At the r²SCAN level, Cl-for-Si substitution at the (112)[1-10] symmetric tilt grain boundary in WSi2 with the C11b structure (solute coverage of one atom per 0.82 nm²) (remark: not checked against measurements; the solute relaxes over 1 Å off that site) shows a segregation energy at the most stable site, relative to a substitutional site in bulk WSi2 (negative = favorable segregation) of -2.47 eV.